DFT results

formula & system & functional & remark & log10(R_Cu(111)/R_SiOCH) for uptake at 150 °C & log10(R_Cu(111)/R_SiOCH) for uptake at 250 °C & log10(R_Cu(111)/R_SiOCH) for uptake at 350 °C \\
\hline
bare Cu(111) versus methylated amorphous SiO2 (a model of SiOCH), with 2.8 Si-CH3 and 1.4 OH per nm² & initial uptake of pentakis(dimethylamido)tantalum after the inhibitor bis(dimethylamino)dimethylsilane (100 Pa; a layer with a one-molecule gap in each cell wherever it stays, which leaves SiOCH with none), precursor at 10 Pa & transition-state theory on optB88-vdW//r2SCAN+rVV10 (no better than guessing on published processes) & r2SCAN+rVV10 missed its lab check on sticking probabilities; first steps on ideal surfaces, not a film's selectivity; one patch of a glass that a learned potential made; the slab may have a lower form; this approach missed its lab check on selectivity; uptake on Cu(111) may be too high & 0.0 & -0.1 & -0.5 \\